formula & symmetry & system & theory & remark & result \\
\hline
orthorhombic TiTa₅W₆ (001) surface & Immm, no. 71 & 6.8 Å thick layer & HSE06 & doubtful: it includes the strain energy of another functional's geometry & γ_surf 3.20 J/m^2 \\
tetragonal Pt₂NiZn (100) surface & I4/mmm, no. 139 & 9.7 Å thick layer & PBEsol & - & DOS within ~0.2 eV of EF 0.936 states/eV per atom; spin polarisation of the electronic states near the Fermi level -55.88 %; largest local magnetic moment (spin contribution) 0.740 Bohr magnetons \\
monoclinic SnSSe & C2/c, no. 15 & 2D form, 3-layer stack & r2SCAN+rVV10 & - & conduction band minimum below the vacuum level 5.23 eV \\
orthorhombic Ti₅NbZn₆ & Immm, no. 71 & - & r2SCAN & doubtful & net magnetization 0.31 μB per atom \\
hexagonal TiPdAl (101̄0) surface & P6₃/mmc, no. 194 & 7.7 Å thick layer & r2SCAN+SOC & - & DOS within ~0.2 eV of EF 0.927 states/eV per atom \\
trigonal Pb₂GeBr₆ & P3̄1m, no. 162 & - & SG4 & - & average electronic part of the relative permittivity 5.145; directionally averaged long-wavelength refractive index 2.268 \\
AlOCl & - & neutral Cl vacancy in a sheet, 24-atom cell, μi = μi(pure element) & PBEsol & - & E_form 3.68 eV \\
TiTaN & P3m1 & - & r2SCAN+D3(BJ)-ATM & - & DOS within ~0.4 eV of EF 0.271 states/eV per atom \\
trigonal LaNiIn & P31m, no. 157 & Cd-for-In substitution, 1 out of 9 & HSE06 & - & DOS within ~0.4 eV of EF 0.561 states/eV per atom \\
trigonal NbMo₃SSe₇ & P3m1, no. 156 & neutral Cu interstitial defect, 36-atom cell, μi = μi(pure element) & rev-vdW-DF2 & doubtful: it includes the strain energy of another functional's geometry & E_form 0.62 eV \\
HfZr₂Rh₃ & - & slab model of the (001) surface, thickness: approx. 15 Å, indexing: ordered cell & r2SCAN & - & DOS within ~0.2 eV of EF 0.451 states/eV per atom \\
TaNi2Al & - & (110) film, about 13 Å thick, with Fe for the outermost Ni & PBEsol & - & WF 4.53 eV \\